DFT results

1. gaseous ScCl2(SH), name: dichloro(sulfanyl)scandium: CCSD(T)//ωB97X-D3(BJ) (remark: not checked against measurements) vertical ionization potential 10.30 eV, AIE 9.69 eV, vertical electron affinity (VEA) 1.40 eV, adiabatic electron affinity (EA_a) 1.62 eV, E(neutral) − E(anion) at the anion's equilibrium geometry 1.88 eV
2. Cu(N$_2$)⁻ + Cl dissociation channel of electron attachment to an isolated CuCl(N$_2$) molecule: CCSD(T)//ωB97X-D3(BJ) (remark: not checked against measurements) thermochemical threshold at 0 K 3.68 eV
3. the reaction CH3CHCH2* → CH2CHCH2* + H* on Rh(111) precovered with 9.9 CO per nm², 1.01 nm² cell: harmonic transition-state theory on RPBE//rev-vdW-DF2 (remark: the reactant is unbound in this method, so this means little) log10 of the forward rate coefficient in s⁻¹ at 200 °C 9.0, log10 of the forward rate coefficient in s⁻¹ at 300 °C 9.7, log10 of the forward rate coefficient in s⁻¹ at 400 °C 10.1
4. Si$_2$H$_6$* → 2 SiH$_3$* on N(CH$_3$)$_2$-precovered Mo(110) (2.7 N(CH$_3$)$_2$/nm²), simulation cell of 1.12 nm² in the surface plane: rev-vdW-DF2 (remark: this method missed its lab check on clean surfaces' barriers; only an estimate, as no saddle converged; a reactant or product has no intact minimum) reverse barrier height, E$_b$,rev, from products at infinite separation on the surface 4.28 eV, transition-state energy relative to the gas-phase reactant -0.25 eV